{"formula": "diamond-cubic germanium", "case": "O_i-O_i, Cs-symmetric defect with net charge 0, using measured cell parameters", "xc": "HSE06", "mean distance from O to 2 Ge neighbours (for the other of the defect's two O, 64-site cell, one k-point) [Å]": 1.779, "mean distance from O to 2 Ge neighbours (for one of the defect's two O, 64-site cell, one k-point) [Å]": 1.776}